Calculated properties

Within rev-vdW-DF2, AlCl/Mo(110) (slab area 1.12 × 10⁻¹⁴ cm² per cell) is found to have a work function (10.7 per nm²) of 4.97 eV, a mean Bader charge per adsorbate (10.7 per nm²) of 0.39 e, a work function (11.6 per nm²) of 5.14 eV, a mean Bader charge per adsorbate (11.6 per nm²) of 0.33 e, a work function (12.5 per nm²) of 5.29 eV and a mean Bader charge per adsorbate (12.5 per nm²) of 0.39 e.
Within PBEsol on rescaled r2SCAN geometries, an isolated [100] wire in vacuum, 0.48 nm in diameter, of PtAl [P213] (wire stoichiometry Al3Pt3, 6 atoms in the 1D unit cell) (remark: this method missed its lab check on elements' work functions; partly reconstructed from the ideal cut) is found to have a work function of 4.53 eV.
A free-standing 1.09 nm thick (110) film of Ir [Fm-3m] (8 atomic layers, with 9.5 N atoms/nm² adsorbed in an ordered layer on the top face) was studied in r²SCAN (remark: this method missed its lab check on elements' work functions; the adsorbed layer is unstable against desorbing as molecules), where its work function (mean of the top and bottom faces) equals 5.21 eV.
Within r²SCAN, a suspended (001)-oriented film, 0.84 nm in thickness, of NiSi [Pnma] (12 atomic layers thick, terminated on each side by Si 0.59 Å above the next Ni plane before relaxation, ordered top-side O adsorption at 5.9×10¹⁴ atoms/cm²) (remark: this method missed its lab check on elements' work functions) is found to have a work function (mean of the top and bottom faces) of 4.94 eV.
an adlayer of MeCp on Al/Sc-terminated Al3Sc(111) (slab area 2.03 × 10⁻¹⁴ cm² per cell) was studied in rev-vdW-DF2, where its work function (0.5 per nm²) equals 4.15 eV, its mean Bader charge per adsorbate (0.5 per nm²) equals -0.60 e, its work function (1.0 per nm²) equals 3.98 eV, its mean Bader charge per adsorbate (1.0 per nm²) equals -0.61 e, its work function (1.5 per nm²) equals 3.85 eV and its mean Bader charge per adsorbate (1.5 per nm²) equals -0.62 e.
Within r2SCAN+rVV10, bare TaN(100) in the cubic structure following oxygen adsorption, 10.4 × 10¹⁴ cm⁻² O added (periodic surface cell, 0.77 nm² in area) (remark: a rebuilt layer, which a real surface needn't reach; r2SCAN+rVV10's magnetism here may be an artefact; the slab may be too thin; the starting surface has a lower form) is found to have a work function of 5.13 eV and a change in work function from the unmodified surface of 2.01 eV.
A suspended (110)-oriented film, 1.82 nm in thickness, of NiAl [Pm-3m] (slab of 9 atomic layers, ordered F adlayer (8.6 atoms/nm²) on the top surface) was studied in PBEsol on rescaled r2SCAN geometries (remark: this method missed its lab check on elements' work functions), where its work function (mean of the top and bottom faces) equals 5.02 eV.
Within rev-vdW-DF2, CH3/CoSi2(110), Co/Si-terminated surface (slab area 1.21 × 10⁻¹⁴ cm² per cell) is found to have a work function (0.8 per nm²) of 4.93 eV, a mean Bader charge per adsorbate (0.8 per nm²) of -0.62 e, a work function (3.3 per nm²) of 4.17 eV, a mean Bader charge per adsorbate (3.3 per nm²) of -0.64 e, a work function (4.9 per nm²) of 3.82 eV and a mean Bader charge per adsorbate (4.9 per nm²) of -0.65 e.
Within rev-vdW-DF2, one aluminum atom on an unsupported 1H-TaS2 monolayer with a pair of sulfur vacancies stacked directly above one another in the two faces (adsorption configuration, supercell of 46 atoms excluding the adatom) is found to have a work function (on the atom's side) of 5.60 eV.
An inhibitor layer of acetone (bound by acetone → C3H5O* + ½ H2) on clean copper (111) surface (1.48 nm² surface unit cell, packing density 0.7 molecules/nm²) was studied in r2SCAN+rVV10, where its work function equals 4.44 eV.
Within rev-vdW-DF2, the SiF adlayer on the Si/Ti-terminated C54-TiSi2(131) surface (a < b < c) (slab area 1.11 × 10⁻¹⁴ cm² per cell) is found to have a work function (3.6 per nm²) of 5.67 eV, a mean Bader charge per adsorbate (3.6 per nm²) of -0.26 e, a work function (5.4 per nm²) of 6.06 eV, a mean Bader charge per adsorbate (5.4 per nm²) of -0.22 e, a work function (7.2 per nm²) of 6.35 eV and a mean Bader charge per adsorbate (7.2 per nm²) of -0.17 e.
the Al(111) surface carrying 14.5 adsorbed sulfur atoms per nm², with no termination before adsorption (periodic surface cell, 0.83 nm² in area) was studied in RPBE//r2SCAN+rVV10 (remark: a rebuilt layer, which a real surface needn't reach; r2SCAN+rVV10 missed its lab check on level shifts), where its work function equals 3.95 eV and its change in work function from the unmodified surface equals -0.07 eV.